First-principles data

* BaCa2Ga2Al2 (space group R-3m): r²SCAN per-atom electron population of the occupied Ba(5p) states 6.0, Ba 5p-band center vs. EF (occupied states) -13.98 eV, per-atom electron population of the occupied Ga(4s) states 1.2, Ga 4s-band center vs. EF (occupied states) -6.80 eV, per-atom electron population of the occupied Ga(4p) states 3.0, Ga 4p-band center vs. EF (occupied states) -2.30 eV
* Y2Ir5GeB2 (space group P4/mbm): r²SCAN per-atom electron population of the occupied Y(4d) states 2.2, Y 4d-band center vs. EF (occupied states) -3.79 eV, per-atom electron population of the occupied Ir(5d) states 7.9, Ir 5d-band center vs. EF (occupied states) -3.45 eV, per-atom electron population of the occupied Ge(4s) states 1.4, Ge 4s-band center vs. EF (occupied states) -9.87 eV